Simulation summary

Ag<sub>3</sub>CdNiSe<sub>4</sub> (space group P-43m), without spin polarization | RPBE | volume per atom: 26.3 Å³ per atom
MgSnO<sub>2</sub> (space group P4mm), at 2 gigapascals | r2SCAN+D3(BJ) | volume per atom: 16.0 Å³ per atom
Ga<sub>2</sub>AlAs<sub>3</sub> (space group I-4m2) | MACE-MPA-0 (machine-learned potential) | volume per atom: 23.6 Å³ per atom
NiAl5 (space group Amm2) | PBEsol | volume per atom: 14.7 Å³ per atom
CaPb<sub>2</sub> (space group P6<sub>3</sub>/mmc), biaxially strained by -3% in the (0001) plane | PET-OMat-S (machine-learned potential) (remark: doubtful: it relaxed to a cell whose proportions differ from the given one's by over 8%) | volume per atom: 31.4 Å³ per atom
ordered Sn<sub>0.2</sub>Si<sub>0.8</sub>C (space group R3m) | PET-OMAD-S+D3(BJ) (machine-learned potential) | volume per atom: 11.2 Å³ per atom
La<sub>3</sub>TaO<sub>7</sub> (space group C222<sub>1</sub>) | PBEsol | volume per atom: 14.9 Å³ per atom
CsPbCl<sub>2</sub>Br perovskite (space group P4/mmm) | SevenNet-l3i5 (machine-learned potential) | volume per atom: 39.6 Å³ per atom
AgAlCl2Br2 (space group Cm) | PBE+D3(BJ) | volume per atom: 24.6 Å³ per atom
Ca2Pb3Sn3 (space group P-4m2), -1.5% biaxial strain in the (001) plane | PBEsol | volume per atom: 27.0 Å³ per atom
Sr<sub>2</sub>TaSnO<sub>6</sub> (space group P4/mmm), at 1.5 gigapascals | MACE-MPA-0 (machine-learned potential) | volume per atom: 13.7 Å³ per atom
LuYAl2O6 (space group P4/mmm, no. 123) | PBE | volume per atom: 10.2 Å³ per atom